First-principles data

- Co5CuAl6 (space group Cmmm): PBEsol volume 12 Å³/atom
- MnCoPd2Ni8 (space group I4mm): r2SCAN+rVV10 density of states within about 0.4 eV of the Fermi level 0.941 states/eV per atom, spin polarisation near the Fermi level -65.87 %, largest spin moment on one atom 3.710 μB
- cubic Cr1 Cs2 F6 (space group Fm3̄m, No. 225), (110) surface, 12.6 Å thick film: r²SCAN (remark: doubtful: the reference from which the result counts may be unsound) surface energy 0.0 J/m2
- tetragonal C1 Cu1 Lu1 (space group P4₂/mmc, No. 131): r²SCAN lattice constant a 3.703 Å, lattice constant c 6.461 Å, density 9.390 g/cm³, mean distance to the nearest neighbour 2.053 Å, mean distance from Lu to its 4 nearest neighbours 2.457 Å
- W3MoGe2Si6 (space group C2/m), Al substituting for Si (next to 3 Mo, 5 Si and 2 W), 1 in 18: PET-OMat-S (machine-learned potential) substitution energy 0.1 eV
- monoclinic Al3 C3 Hf4 Ti2 (space group C2/c, No. 15): r²SCAN lattice constant a 9.601 Å, lattice constant b 5.546 Å, lattice constant c 14.42 Å
- cubic Al4 Nb1 Zr1 (space group F4̄3m, No. 216), neutral Al-site vacancy (V_{Al}), supercell size: 24 atoms: revTPSS density of states within about 0.4 eV of the Fermi level 0.328 states/eV per atom
- rhombohedral Fe1 Ir2 Pd1 (space group R3m, No. 160), (112̄0) surface, 6.7 Å thick film: HSE06 net magnetic moment 0.8 μB/atom
- trigonal Si2 Ta1 (space group P3₁12, No. 151), Bi on the Si site (Bi_{Si}), substituted fraction x = 1/18: HSE06 density of states within about 0.4 eV of the Fermi level 0.247 states/eV per atom
- tetragonal Cd1 Na1 P1 S4 (space group I4̄, No. 82), (100) surface, 12.8 Å thick film: HSEsol calculated smallest direct gap 3.558 eV
- trigonal S5 Te1 Zn6 (space group P31m, No. 157): PBEsol formation energy -0.7 eV/atom
- monoclinic Cr1 Ti1 V4 (space group C2/m, No. 12), (010) surface, 8.3 Å thick film: HSE06 calculated band gap 0.0 eV
- trigonal Mg3 Pd2 Pt1 Y3 (space group P31m, No. 157), neutral Pt antisite on the Y site (Pt_{Y}), pure-element reservoirs, 54-atom supercell: r²SCAN formation energy 1.1 eV
- hexagonal In3 Ir1 Rh1 Ti3 (space group P6̄, No. 174): PBEsol density of states within about 0.4 eV of the Fermi level 0.615 states/eV per atom
- tetragonal As4 Be1 Sn2 Zn1 (space group I4̄2m, No. 121), (100) surface, 5.8 Å thick film: LDA work function 4.6 eV
- rhombohedral Co4 Rh3 (space group R3̄m, No. 166), (112̄0) surface, 3.9 Å thick film: r2SCAN+rVV10 net magnetic moment 1.7 μB/atom
- orthorhombic Sb2Se3 (space group Pnma), sheet, 1 layer: rev-vdW-DF2 (remark: doubtful) cleavage energy 0.5 J/m2
- Co2TlSe2 (space group I4/mmm): PBEsol density of states within about 0.2 eV of the Fermi level 0.769 states/eV per atom, spin polarisation near the Fermi level 15.74 %, largest spin moment on one atom 0.729 μB; vs experiment: ordered moment = 0.46 μB (for Co, incommensurate helical structure, moments in ab-plane, neutron diffraction)
- monoclinic Ge1 Si2 Sn2 (space group C2/m, No. 12), (110) surface, film thickness: 8.2 Å, termination: H: vdW-DF3-opt1 (remark: doubtful: it includes the strain energy of another functional's geometry) surface energy relative to the bulk and H2 molecules 0.398 J/m²
- tetragonal Cu2 Pt9 Ti1 (space group P4/mmm, No. 123), neutral Pt-site vacancy (V_{Pt}) (site 4 of 4), pure-element reservoirs, 48-atom supercell: r2SCAN+SOC (remark: doubtful: it includes the strain energy of another functional's geometry) formation energy 1.6 eV
- tetragonal Mg2 Pt1 Si1 Sr1 (space group I4mm, No. 107), Ag on the Pt site (Ag_{Pt}), substituted fraction x = 1/5: r²SCAN substitution energy 1.6 eV
- monoclinic Bi2 Cu2 La1 O4 S2 (space group C2/m, No. 12), Cl on the S site (Cl_{S}), substituted fraction x = 1/8: HISS density of states within about 0.4 eV of the Fermi level 0.191 states/eV per atom
- hexagonal Co3 Cu1 Ni3 (space group P6₃/m, No. 176), neutral Ni antisite on the Cu site (Ni_{Cu}), supercell size: 28 atoms: r²SCAN density of states within about 0.4 eV of the Fermi level 0.929 states/eV per atom, spin polarisation near the Fermi level -68.73 %, net spin moment of the cell 32.55 μB, largest spin moment on one atom 2.009 μB
- monoclinic Al1 Au1 S2 (space group P2/c, No. 13): PET-MAD-S 1.6 (machine-learned potential) formation energy -0.8 eV/atom